[PBEsol at r²SCAN's lattice] c-Si, C_i–F_i, charge -1, Cs symmetry, local vibrational mode: the 2nd highest of 3 found about its light atoms (remark: further local modes may be missing): harmonic wavenumber for a supercell of 64 lattice sites with single-k-point sampling = 897 cm⁻¹
[rev-vdW-DF2] α-cristobalite SiO2(101) with 4.9 single silanols per nm², band of the Hf-N stretch of NH2 bonded to Hf and N (mixed with the skeletal bend at NH bonded to Hf and N; one mode per cell) at the reacting site after the step O-HfCl3* + N2H4 → O-HfCl2(NHNH2)* + HCl (earlier: HfCl4 binds at O-H and loses Cl as HCl), 1.6 nm² cell (remark: such values missed their lab check in r2SCAN+rVV10; the product may have lower forms; less sure, as it couples to atoms that were held): ν̃_harm = 347 cm⁻¹